Calculated properties

## the reaction Si3H8* → SiH3SiH2* + SiH3* on Si-terminated NiSi2(111)
optB88-vdW//rev-vdW-DF2 results
remark: the same calculation in rev-vdW-DF2 missed its lab check
activation energy from the adsorbed reactant: 0.94 eV
TS energy vs. gas-phase reactant: 0.30 eV

## gas-phase reaction Hf(CH3)2Cp2 + SiF(OH)(OSiH3)2 → Hf(OSiF(OSiH3)2)(CH3)2Cp + CpH, second reactant: a molecular model of a silanol beside a fluoride; surface modeled: silica
ωB97M-V//ωB97X-D3(BJ) results
remark: not checked against measurements; part of the path wasn't followed, so the barrier may be higher
activation enthalpy at 298 K relative to the separated reactants on the singlet surface: 55.7 kJ/mol